First-principles data

DFT-HSE06 predicts that In2AlPAs2 [Pm] has a lowest photon energy hν with α ≥ 10 μm⁻¹ of 2.589 eV, an optical reflectivity at a wavelength of 589 nm of 30.48 %, a real part of the complex refractive index at 589 nm of 3.448, an optical extinction coefficient at a wavelength of 589 nm of 0.233, a real part of the complex refractive index at 193 nm of 1.589 and an optical extinction coefficient at a wavelength of 193 nm of 2.715. r2SCAN+rVV10 predicts that Sb2STe2 [P2/m] (+1% uniaxial strain along [010]) has a lowest photon energy hν with α ≥ 10 μm⁻¹ of 0.945 eV, an optical reflectivity at a wavelength of 589 nm of 62.63 %, a real part of the complex refractive index at 589 nm of 5.150, an optical extinction coefficient at a wavelength of 589 nm of 4.160, a real part of the complex refractive index at 193 nm of 0.981 and an optical extinction coefficient at a wavelength of 193 nm of 1.487. DFT-HSE06 predicts that Mg2HgBeTe4 [P3m1] has a lowest photon energy hν with α ≥ 10 μm⁻¹ of 3.057 eV, an optical reflectivity at a wavelength of 589 nm of 21.84 %, a real part of the complex refractive index at 589 nm of 2.738, an optical extinction coefficient at a wavelength of 589 nm of 0.201, a real part of the complex refractive index at 193 nm of 2.022 and an optical extinction coefficient at a wavelength of 193 nm of 2.296. DFT-HSE06 gives Al3GaNPAs2 [Cm] a lowest photon energy hν with α ≥ 10 μm⁻¹ of 3.033 eV, an optical reflectivity at a wavelength of 589 nm of 26.43 %, a real part of the complex refractive index at 589 nm of 3.114, an optical extinction coefficient at a wavelength of 589 nm of 0.080, a real part of the complex refractive index at 193 nm of 2.118 and an optical extinction coefficient at a wavelength of 193 nm of 2.628.